DFT results

Crystal  Space group  Case  Functional  Remark  Bader charge of the Ar atom in charge state 0 [e]
zinc-blende aluminum phosphide  -  Ar interstitial  DFT (r2SCAN)  -  -0.26
cubic strontium titanate  -  Ar interstitial  DFT (r2SCAN)  the guest may have taken a host atom's site  -0.04
rhombohedral Bi2Se3  R-3m  interstitial Ar  r2SCAN+rVV10  -  -0.07